crystal, case, theory, remark, result
amorphous In-Ga-Zn oxide (In:Ga:Zn = 10:1:1), metal with a share of the trapped electrons at an O vacancy (charge 0), HSE06 on r2SCAN geometries, "such values missed their lab check, which had only other elements; a learned potential made the glass; some sites may ionize in a larger cell; some sites include a lasting rearrangement of the glass", mean magnitude of the ¹¹⁵In quadrupolar coupling constant C_Q over the 11 sites coordinated by 5 O 180 MHz
non-crystalline In-Ga oxide of metal composition In:Ga = 1:2, metal atom (of those within 4 Å) whose 1s level changes most at an O vacancy (charge +2), HSE06 on r2SCAN geometries, "such values missed their lab check, which had only other elements; a learned potential made the glass; some sites include a lasting rearrangement of the glass", "mean absolute ¹¹⁵In NQCC (C_Q) for 16 sites occupied by In 293 MHz; ¹¹⁵In C_Q magnitude (min. of 16 In sites) 132 MHz; magnitude of the ¹¹⁵In NQCC C_Q, highest of 16 In-occupied sites 450 MHz; standard deviation (1σ) of the magnitude of the ¹¹⁵In quadrupolar coupling constant C_Q over 16 In sites 92 MHz"
amorphous InGaZnO4 (cooled at 3 K/ps), metal atom (of those within 4 Å) whose 1s level changes most at an O vacancy (charge +2), LAK on r2SCAN geometries, "such values missed their lab check, which had only other elements; a learned potential made the glass; some sites include a lasting rearrangement of the glass", "mean absolute ¹¹⁵In NQCC (C_Q) for 15 sites occupied by In 264 MHz; ¹¹⁵In C_Q magnitude (min. of 15 In sites) 92 MHz; magnitude of the ¹¹⁵In NQCC C_Q, highest of 15 In-occupied sites 469 MHz; standard deviation (1σ) of the magnitude of the ¹¹⁵In quadrupolar coupling constant C_Q over 15 In sites 112 MHz; mean magnitude of the ¹¹⁵In quadrupolar coupling constant C_Q over the 5 sites coordinated by 4 O 279 MHz; mean magnitude of the ¹¹⁵In quadrupolar coupling constant C_Q over the 7 sites coordinated by 5 O 269 MHz"
non-crystalline In-Zn oxide of metal composition In:Zn = 1:1, metal with a share of the trapped electrons at an O vacancy (charge 0), DFT-r2SCAN, "such values missed their lab check, which had only other elements; a learned potential made the glass; some sites may ionize in a larger cell; some sites aren't minima in HSE06; some sites include a lasting rearrangement of the glass", "mean absolute ¹¹⁵In NQCC (C_Q) for 26 sites occupied by In 227 MHz; ¹¹⁵In C_Q magnitude (min. of 26 In sites) 83 MHz; magnitude of the ¹¹⁵In NQCC C_Q, highest of 26 In-occupied sites 412 MHz; standard deviation (1σ) of the magnitude of the ¹¹⁵In quadrupolar coupling constant C_Q over 26 In sites 83 MHz; mean magnitude of the ¹¹⁵In quadrupolar coupling constant C_Q over the 10 sites coordinated by 3 O 256 MHz; mean magnitude of the ¹¹⁵In quadrupolar coupling constant C_Q over the 10 sites coordinated by 4 O 229 MHz"
amorphous oxide with a metal composition of In:Ga:Zn = 2:3:1, metal with a share of the trapped electrons at interstitial H (charge -1; with two electrons trapped on metals), LAK on r2SCAN geometries, "such values missed their lab check, which had only other elements; a learned potential made the glass; some sites may ionize in a larger cell; some sites aren't minima in HSE06; some sites include a lasting rearrangement of the glass; most sites are probably less stable than at charge +1", mean magnitude of the ¹¹⁵In quadrupolar coupling constant C_Q over the 4 sites coordinated by 5 O 256 MHz
amorphous oxide with a metal composition of In:Ga:Zn = 2:1:3, metal with a share of the trapped electrons at an O vacancy holding one H (charge -1; with two electrons trapped on metals), LAK on r2SCAN geometries, "such values missed their lab check, which had only other elements; a learned potential made the glass; most sites may ionize in a larger cell; some sites aren't minima in HSE06; some sites include a lasting rearrangement of the glass; most sites are probably less stable than at charge +1", mean magnitude of the ¹¹⁵In quadrupolar coupling constant C_Q over the 4 sites coordinated by 5 O 294 MHz
non-crystalline In-Zn oxide of metal composition In:Zn = 2:1, metal with a share of the trapped electrons at an O vacancy holding one H (charge -1; with two electrons trapped on metals), DFT-r2SCAN, "such values missed their lab check, which had only other elements; a learned potential made the glass; most sites may ionize in a larger cell; some sites aren't minima in HSE06; some sites include a lasting rearrangement of the glass; most sites are probably less stable than at charge +1", "mean absolute ¹¹⁵In NQCC (C_Q) for 32 sites occupied by In 237 MHz; ¹¹⁵In C_Q magnitude (min. of 32 In sites) 100 MHz; magnitude of the ¹¹⁵In NQCC C_Q, highest of 32 In-occupied sites 493 MHz; standard deviation (1σ) of the magnitude of the ¹¹⁵In quadrupolar coupling constant C_Q over 32 In sites 89 MHz; mean magnitude of the ¹¹⁵In quadrupolar coupling constant C_Q over the 5 sites coordinated by 3 O 312 MHz; mean ¹¹⁵In abs(C_Q), 8 sites bonded to 3 O and 1 H 230 MHz"
amorphous oxide with a metal composition of In:Ga:Zn = 3:1:1, metal atom (of those within 4 Å) whose 1s level changes most at interstitial H (charge +1), HSE06 on r2SCAN geometries, "such values missed their lab check, which had only other elements; a learned potential made the glass; some sites aren't minima in HSE06; some sites include a lasting rearrangement of the glass", "mean absolute ¹¹⁵In NQCC (C_Q) for 22 sites occupied by In 238 MHz; ¹¹⁵In C_Q magnitude (min. of 22 In sites) 154 MHz; magnitude of the ¹¹⁵In NQCC C_Q, highest of 22 In-occupied sites 401 MHz; standard deviation (1σ) of the magnitude of the ¹¹⁵In quadrupolar coupling constant C_Q over 22 In sites 67 MHz; mean magnitude of the ¹¹⁵In quadrupolar coupling constant C_Q over the 8 sites coordinated by 5 O 257 MHz; mean magnitude of the ¹¹⁵In quadrupolar coupling constant C_Q over the 13 sites coordinated by 6 O 220 MHz"
amorphous In-Ga oxide (In:Ga = 1:1), metal with a share of the trapped electrons at interstitial H (charge -1; with two electrons trapped on metals), HSE06 on r2SCAN geometries, "such values missed their lab check, which had only other elements; a learned potential made the glass; some sites may ionize in a larger cell; some sites aren't minima in HSE06; most sites include a lasting rearrangement of the glass; most sites are probably less stable than at charge +1", "mean absolute ¹¹⁵In NQCC (C_Q) for 47 sites occupied by In 311 MHz; ¹¹⁵In C_Q magnitude (min. of 47 In sites) 144 MHz; magnitude of the ¹¹⁵In NQCC C_Q, highest of 47 In-occupied sites 502 MHz; standard deviation (1σ) of the magnitude of the ¹¹⁵In quadrupolar coupling constant C_Q over 47 In sites 86 MHz; mean magnitude of the ¹¹⁵In quadrupolar coupling constant C_Q over the 8 sites coordinated by 3 O 391 MHz; mean magnitude of the ¹¹⁵In quadrupolar coupling constant C_Q over the 26 sites coordinated by 4 O 295 MHz"
In₂O₃ in the amorphous phase, metal with a share of the trapped electrons at an O vacancy holding one H (charge -1; with two electrons trapped on metals), HSE06 on r2SCAN geometries, "such values missed their lab check, which had only other elements; a learned potential made the glass; most sites may ionize in a larger cell; some sites aren't minima in HSE06; some sites include a lasting rearrangement of the glass; most sites are probably less stable than at charge +1", mean magnitude of the ¹¹⁵In quadrupolar coupling constant C_Q over the 5 sites coordinated by 5 O 185 MHz